Calculated properties

formula; space group; case; theory; HSE06 conduction-band effective mass in the light-mass direction [m₀]; largest principal electron effective mass (HSE06) [m₀]; assured electron density-of-states effective mass (HSE06) [m₀]; electron Fermi-surface complexity factor calculated with the HSE06 hybrid functional; assured electron Fermi-surface complexity factor Nv*K* at the HSE06 level; min[E_CB2(k) − E_CB1(k)] for k near the CBM (HSE06, up to 5 eV) [eV]
Hg7CdGa16O32; P-43m; carriers: electrons; hybrid DFT (HSE06); 0.22; 0.22; 0.22; 1; 1; 3.05